Computed values

The (F_O–v_O) defect complex in rutile TiO2 was studied in HSE06 hybrid DFT (remark: sensitive to the host's soft mode; F_O–v_O(+3) may not be converged), where its Eb (positive if bound) for Fermi level at the host's own trapped hole's level equals 0.04 eV and its Eb (positive if bound) for EF at midgap equals 0.04 eV. Within HSE06 hybrid DFT, He hopping between interstitial positions in SiC (3C, neutral charge state) (remark: this method missed its lab check) is found to have a 3D migration barrier of 1.57 eV.